Computed values

1. Ba2Ag3Al5 (Ibam, #72): r²SCAN ε_1 at 633 nm -7.3, imaginary part of the dielectric function at 633 nm 14
2. Ba2MgPt2Sn3 (Cm, #8): r²SCAN ε_1 at 633 nm 0.56, imaginary part of the dielectric function at 633 nm 13
3. Pa2CH2 (P-3m1): r²SCAN ε_1 at 633 nm 3.3, imaginary part of the dielectric function at 633 nm 12
4. Zr5Zn3 (Cmmm, #65): r²SCAN ε_1 at 633 nm -6.0, imaginary part of the dielectric function at 633 nm 22
5. Ag2Ga2Sn (P4/mbm, #127): r²SCAN ε_1 at 633 nm -35, imaginary part of the dielectric function at 633 nm 17
6. Zr3Te4 (C2/m, #12): r²SCAN+rVV10 ε_1 at 633 nm 6.9, imaginary part of the dielectric function at 633 nm 7.0
7. Ti2MnSi2 (Immm, #71): r²SCAN ε_1 at 633 nm 3.7, imaginary part of the dielectric function at 633 nm 17
8. LaPd5Ag2 (I4/mmm): r²SCAN ε_1 at 633 nm -1.1, imaginary part of the dielectric function at 633 nm 24
9. Sr5In4Sn (P4/mmm, #123): r²SCAN ε_1 at 633 nm -8.8, imaginary part of the dielectric function at 633 nm 8.8
10. Nb2VIr9 (P4/mmm, #123): r²SCAN ε_1 at 633 nm 9.3, imaginary part of the dielectric function at 633 nm 48
11. YZn3Ga2 (C2/m, #12): r²SCAN ε_1 at 633 nm 1.0, imaginary part of the dielectric function at 633 nm 29
12. La3Mg7Al4 (C2/m, #12): r²SCAN ε_1 at 633 nm -5.7, imaginary part of the dielectric function at 633 nm 22
13. Co2RhPd (P4/mmm, #123): r²SCAN ε_1 at 633 nm -12, imaginary part of the dielectric function at 633 nm 26
14. Ni4AuSe8 (F-43m): r²SCAN ε_1 at 633 nm -1.5, imaginary part of the dielectric function at 633 nm 14
15. ZrTiCSb (P-6m2, #187): r²SCAN ε_1 at 633 nm -2.5, imaginary part of the dielectric function at 633 nm 20
16. Nb10Si6B (P-31m, #162): r²SCAN ε_1 at 633 nm 0.93, imaginary part of the dielectric function at 633 nm 24
17. La2YS3 (I4/mmm, #139): r²SCAN ε_1 at 633 nm -4.1, imaginary part of the dielectric function at 633 nm 2.2
18. Ca2RuPdSn4 (Amm2, #38): r²SCAN ε_1 at 633 nm 2.7, imaginary part of the dielectric function at 633 nm 15
19. La12Ru6Bi (Im-3, #204): r²SCAN ε_1 at 633 nm -1.7, imaginary part of the dielectric function at 633 nm 22
20. SrNi5Ge2 (Immm): r²SCAN ε_1 at 633 nm -8.0, imaginary part of the dielectric function at 633 nm 16
21. Ba4SI4 (C2/m): r²SCAN+rVV10 ε_1 at 633 nm 1.0, imaginary part of the dielectric function at 633 nm 1.0
22. ZrZn2Ge2 (Cmcm): r²SCAN ε_1 at 633 nm 4.8, imaginary part of the dielectric function at 633 nm 33
23. Ca2YAu3 (Cmmm, #65): r²SCAN ε_1 at 633 nm -7.3, imaginary part of the dielectric function at 633 nm 4.4
24. CaPd5Ga2 (Immm, #71): r²SCAN ε_1 at 633 nm -3.8, imaginary part of the dielectric function at 633 nm 22
25. CuAgAu3 (C2/m, #12): r²SCAN ε_1 at 633 nm -11, imaginary part of the dielectric function at 633 nm 7.8
26. Ti2NbZn (P4/mmm, #123): r²SCAN ε_1 at 633 nm 5.8, imaginary part of the dielectric function at 633 nm 23
27. Mg2Zr2Pt3 (R3m, #160): r²SCAN ε_1 at 633 nm -1.2, imaginary part of the dielectric function at 633 nm 16
28. ScRuSi (P-62m): r²SCAN ε_1 at 633 nm 7.1, imaginary part of the dielectric function at 633 nm 25
29. CaNi7O12 (Im-3): r²SCAN+U ε_1 at 633 nm 0.90, imaginary part of the dielectric function at 633 nm 7.8
30. Sr8PdGe2 (C2/m, #12): r²SCAN ε_1 at 633 nm 0.43, imaginary part of the dielectric function at 633 nm 11
31. Zr2BiSb (P63/mmc, #194): r²SCAN+rVV10 ε_1 at 633 nm 2.7, imaginary part of the dielectric function at 633 nm 15
32. AgCuF4 (I4/mcm, #140): r²SCAN+U ε_1 at 633 nm 1.8, imaginary part of the dielectric function at 633 nm 0.32